monoclinic TiNb<sub>6</sub>Mo<sub>3</sub> (C2/m, no. 12) was studied in r2SCAN (remark: 67% if the elements aren't told apart), where its Wulff area ratio A<sub>hkl</sub>/A<sub>total</sub> for the dominant form equals 24 %.
LiSn3Te4 (I4/mmm) was studied in r2SCAN+rVV10 (remark: 65% if the elements aren't told apart), where its Wulff area ratio A<sub>hkl</sub>/A<sub>total</sub> for the dominant form equals 49 %.
orthorhombic Mg<sub>5</sub>In<sub>3</sub> (Fmmm, no. 69) was studied in r2SCAN+rVV10 (remark: 87% if the elements aren't told apart), where its Wulff area ratio A<sub>hkl</sub>/A<sub>total</sub> for the dominant form equals 43 %.
orthorhombic Fe<sub>4</sub>Ni<sub>5</sub>Zn (Pmmm, no. 47) was studied in r2SCAN (remark: 55% if the elements aren't told apart), where its Wulff area ratio A<sub>hkl</sub>/A<sub>total</sub> for the dominant form equals 35 %.
Within r2SCAN, orthorhombic Sc<sub>3</sub>CO<sub>2</sub> (Immm, no. 71) (remark: 83% if the elements aren't told apart) is found to have a Wulff area ratio A<sub>hkl</sub>/A<sub>total</sub> for the dominant form of 50 %.
BaLa5Se8 (I-4) was studied in r2SCAN+rVV10 (remark: 44% if the elements aren't told apart), where its Wulff area ratio A<sub>hkl</sub>/A<sub>total</sub> for the dominant form equals 17 %.
Within r2SCAN+rVV10, orthorhombic Dy<sub>2</sub>SbSe (Pmmn, no. 59) (remark: 100% if the elements aren't told apart) is found to have a Wulff area ratio A<sub>hkl</sub>/A<sub>total</sub> for the dominant form of 66 %.
Within r2SCAN, Hf2ZnAl3 (R-3m) (remark: 54% if the elements aren't told apart) is found to have a Wulff area ratio A<sub>hkl</sub>/A<sub>total</sub> for the dominant form of 26 %.
HfZrC (C2/m) was studied in r2SCAN (remark: 67% if the elements aren't told apart), where its Wulff area ratio A<sub>hkl</sub>/A<sub>total</sub> for the dominant form equals 46 %.
orthorhombic Sc<sub>3</sub>As<sub>2</sub>Se (Immm, no. 71) was studied in r2SCAN (remark: 100% if the elements aren't told apart), where its Wulff area ratio A<sub>hkl</sub>/A<sub>total</sub> for the dominant form equals 66 %.
trigonal TiNb<sub>3</sub>Sn<sub>2</sub>C<sub>2</sub> (P3m1, no. 156) was studied in r2SCAN (remark: 23% if the elements aren't told apart), where its Wulff area ratio A<sub>hkl</sub>/A<sub>total</sub> for the dominant form equals 18 %.
Within r2SCAN, ZrNb3Al2C2 (Cm) (remark: 28% if the elements aren't told apart) is found to have a Wulff area ratio A<sub>hkl</sub>/A<sub>total</sub> for the dominant form of 21 %.
Pt2Mo-type VNi<sub>2</sub> (face: (0 1 0)) was studied in r2SCAN (remark: 55% if the elements aren't told apart), where its Wulff area ratio A<sub>hkl</sub>/A<sub>total</sub> for the dominant form equals 34 %.
Within r2SCAN+rVV10, tetragonal Cu<sub>3</sub>GeS<sub>4</sub> (I-42m, no. 121) (remark: 40% if the elements aren't told apart) is found to have a Wulff area ratio A<sub>hkl</sub>/A<sub>total</sub> for the dominant form of 26 %.
Within r2SCAN, rhombohedral Ti<sub>3</sub>MnCo<sub>4</sub> (R-3m, no. 166) (remark: 64% if the elements aren't told apart) is found to have a Wulff area ratio A<sub>hkl</sub>/A<sub>total</sub> for the dominant form of 35 %.
orthorhombic ordered Hf<sub>0.5</sub>Zr<sub>1.5</sub>N (Amm2, no. 38) was studied in r2SCAN+rVV10 (remark: 43% if the elements aren't told apart), where its Wulff area ratio A<sub>hkl</sub>/A<sub>total</sub> for the dominant form equals 22.9 %.